At the DFT (r2SCAN) level, ZnPd$_{6}$Sc$_{5}$ [Immm, No. 71] shows a spectral width of the hyperbolic regime of 0.00 eV and an average interband contribution to Im(ε) in the 800–2500 nm range of 28.
According to DFT (r2SCAN), OsLuB$_{4}$ [Pbam, No. 55] has an average volume per atom of 9.9 Å³ per atom.
According to hybrid DFT (HSE06), SrV2O5 [Pmmn] has a theoretical E$_{g}$^dir of 3.33 eV.
At the r2SCAN+U level, NiInGaO4 [Imma] shows a formation energy relative to the convex hull of 43 meV per atom and a crystal density of 6.50 g/cm3.
According to DFT (r2SCAN), Pt$_{5}$MnTi$_{4}$ [Pmmm, No. 47] has a heat of formation of -0.94 eV per atom.
According to r2SCAN+rVV10, P2Se [Cm] has a B$_{0}$ of 21 GPa.
According to DFT (r2SCAN), Sn$_{2}$NiY [Pnma, No. 62] has a theoretical energy gap of 0.00 eV.
According to DFT (r2SCAN), Ag$_{5}$YSe$_{4}$ [Immm, No. 71] has an E$_{g}$ (r2SCAN, no SOC) of 0.10 eV.
According to r2SCAN+rVV10, C$_{10}$H$_{10}$Cd$_{2}$N$_{4}$O$_{10}$ [P2$_{1}$/c, No. 14] has a B$_{0}$ of 30 GPa.
According to DFT (r2SCAN), AlPtY$_{4}$ [F$\bar{4}$3m, No. 216] has a Drude plasma energy ħΩ_p of 1.65 eV, a root mean square (RMS) electron velocity on the Fermi surface of 1.70 ×10⁵ m/s and a product of electrical resistivity ρ and carrier mean free path λ of 33.1 ×10⁻¹⁶ Ω m².
At the DFT (r2SCAN) level, Fr2Ga2Sb2O7 [P-3m1] shows a zz component of the Fr electric-field-gradient tensor in its principal axis system of 11.3 ×10²¹ V/m², an asymmetry parameter η of the Fr EFG tensor of 0.00, a zz component of the Ga electric-field-gradient tensor in its principal axis system of -2.16 ×10²¹ V/m², an asymmetry parameter η of the Ga EFG tensor of 0.00, a Ga quadrupolar coupling constant C$_{Q}$ (absolute value) of 8.92 MHz and a frequency of the uppermost Ga NQR line of 4.46 MHz.
According to DFT (r2SCAN), SnNbP$_{3}$O$_{12}$ [R3c, No. 161] has a conduction-band density-of-states effective mass of 6.6 m_e, an electron effective density of states (Nc) at 300 K of 4.2e+20 per cm³, an energy distance from the lowest conduction band to the next of 0.02 eV, an effective mass (holes) of 4.8 m_e, a DOS effective mass m*$_{DOS}$ (holes) of 3.7 m_e and an effective density of states for holes at T = 300 K of 1.8e+20 per cm³.
At the DFT (r2SCAN) level, Sc$_{2}$USr$_{3}$P$_{6}$ [C2/m, No. 12] shows a shortest U–P bond length of 2.68 Å, a shortest Sc–P bond length of 2.74 Å and a shortest Sr–P bond length of 3.05 Å.
According to r2SCAN+rVV10, C$_{24}$H$_{34}$O$_{2}$S$_{2}$ [P$\bar{1}$, No. 2] has a theoretical E$_{g}$^dir of 3.12 eV.
According to DFT (r2SCAN), Cu$_{2}$CaO$_{4}$ [I4$_{1}$/a, No. 88] has a B$_{0}$ of 132 GPa.
At the DFT (r2SCAN) level, Pa$_{2}$AcLaO$_{8}$ [I$\bar{4}$m2, No. 119] shows a number of electrons in occupied 5f states per Ac atom of 0.5, an occupied Ac 5f band center relative to the valence band maximum of -1.57 eV, a number of electrons in occupied 6d states per Pa atom of 1.5, an occupied Pa 6d band center relative to the valence band maximum of -3.06 eV, a number of electrons in occupied 5f states per Pa atom of 1.4 and an occupied Pa 5f band center relative to the valence band maximum of -1.56 eV.